formula, system, theory, remark, result
bare monoclinic HfO2(-111), "C atom (bonded to 3 H and Si; one of 3 alike) of intact adsorbed SiHMe3, coverage 0.76 per nm²", PBEsol ΔSCF on r²SCAN+rVV10 geometries, "its lab check passed, but had no case like this", "C 1s BE (vs. E_vac of the adsorbate-free surface, one-point calibration to experiment) 289.76 eV"
"trimethylsilylated α-cristobalite SiO2(101) (2.4 OSiMe3/nm², 2.4 OH/nm²)", "C atom (in C10H10Ni; bonded to H, 2 C and Ni; one of 8 alike) of reacted NiCp2 (turned into C11H13Ni (with CH3 from the slab, on Si)), coverage 0.61 per nm²", HSE06 ΔSCF on r²SCAN+rVV10 geometries, "its lab check passed, but had no case like this; one of several forms of this termination; other products may be lower", "C 1s BE (vs. E_vac of the adsorbate-free surface, one-point calibration to experiment) 288.94 eV"
"bare Si(100), with buckled dimers (p(2×2))", "C atom (in C5H5; bonded to H and 2 C; C-C 1.42 Å) of the adsorbed product of the step MgCp2 → Mg(C5H5)* + C5H5*, coverage 0.85 per nm²", PBEsol ΔSCF on r²SCAN+rVV10 geometries, "its lab check passed, but had no case like this; the product may have lower forms; less sure, as electrons probably drifted into a level that the hole pulls down", "C 1s BE (vs. E_vac of the adsorbate-free surface, one-point calibration to experiment) 289.32 eV"
bare MgO (100) substrate, "C atom (bonded to 3 H and C; one of 6 alike) of intact adsorbed SiH2(NHtBu)2, coverage 0.71 per nm²", HSE06 ΔSCF on r²SCAN+rVV10 geometries, "its lab check passed, but had no case like this", "C 1s BE (vs. E_vac of the adsorbate-free surface, one-point calibration to experiment) 289.32 eV"
"Ru(0001)-p(2×2)-O (θ = 1/4, hcp sites)", "C atom (bonded to O and Co, and to 3 Ru of the surface; one of 3 alike) of intact adsorbed Co(CO)3(NO), coverage 0.99 per nm²", r²SCAN ΔSCF on r²SCAN+rVV10 geometries, "its lab check passed, but had no case like this", "C 1s binding energy (referenced to the Fermi level, calibrated to one measured line) 285.41 eV"
amorphous Al2O3 bearing 7.2 fluorine atoms per square nanometer, "C atom (bonded to H and 2 C, and to Al of the surface) of intact adsorbed MgCp2, coverage 0.90 per nm²", r²SCAN ΔSCF on r²SCAN+rVV10 geometries, "its lab check passed, but had no case like this; one small patch, and a learned potential made the glass; the surface is metastable, as it has a lower form; partly dissociated, with a bond stretched by over 18%; a bond of the surface opens", "C 1s BE (vs. E_vac of the adsorbate-free surface, one-point calibration to experiment) 290.86 eV"
bare (111) slab of bixbyite-phase In2O3, "C atom (bonded to H, 2 C and Hf; one of 5 alike) of intact adsorbed HfCp(NMe2)3, coverage 0.56 per nm²", r²SCAN ΔSCF on r²SCAN+rVV10 geometries, "its lab check passed, but had no case like this; at best metastable, as a reacted form is lower", "C 1s BE (vs. E_vac of the adsorbate-free surface, one-point calibration to experiment) 289.98 eV"
hydroxylated h-La2O3(0001) with 10.0 OH nm⁻², "C atom (in C9H24HfN3; bonded to 3 H and N; one of 3 alike) of the adsorbed product of the step O-H* + Hf(NEtMe)4 → O-Hf(NEtMe)3* + HNEtMe, coverage 0.83 per nm²", r²SCAN ΔSCF on r²SCAN+rVV10 geometries, "its lab check passed, but had no case like this; one of several forms of this termination; the surface is metastable, as it has a lower form; the product may have lower forms; a little less sure, as it converged slowly", "C 1s BE (vs. E_vac of the adsorbate-free surface, one-point calibration to experiment) 289.33 eV"
bare monoclinic ZrO2(-111), "C atom (in C2F3O2; bonded to 3 F and C) of reacted CF3COOH (split into C2F3O2 (on Zr) and H (on O)), coverage 0.75 per nm²", HSE06 ΔSCF on r²SCAN+rVV10 geometries, "its lab check passed, but had no case like this; other products may be lower", "C 1s BE (vs. E_vac of the adsorbate-free surface, one-point calibration to experiment) 297.62 eV"
"TiO2(101) (anatase, clean surface)", "C atom (bonded to 2 F and C; one of 2 alike) of intact adsorbed hexafluorobutadiene, coverage 0.86 per nm²", PBEsol ΔSCF on r²SCAN+rVV10 geometries, "its lab check passed, but had no case like this; at best metastable, as a reacted form is lower; less sure, as electrons probably drifted into a level that the hole pulls down", "C 1s BE (vs. E_vac of the adsorbate-free surface, one-point calibration to experiment) 295.63 eV"
bare W(110), "C atom (in C4H10AlO; bonded to 3 H and Al) of the adsorbed product of the step AlMe2(OiPr) → AlMe(OiPr)* + Me*, coverage 0.88 per nm²", PBEsol ΔSCF on r²SCAN+rVV10 geometries, "its lab check passed, but had no case like this; the product may have lower forms; a charge-transfer final state, so the main line may lie higher", "C 1s binding energy (referenced to the Fermi level, calibrated to one measured line) 283.67 eV"
bare GaN (10-10) substrate, "C atom (bonded to H, N and C; one of 2 alike) of intact adsorbed pyridine, coverage 1.01 per nm²", r²SCAN ΔSCF on r²SCAN+rVV10 geometries, "its lab check passed, but had no case like this; less sure, as electrons probably drifted into a level that the hole pulls down", "C 1s BE (vs. E_vac of the adsorbate-free surface, one-point calibration to experiment) 291.41 eV"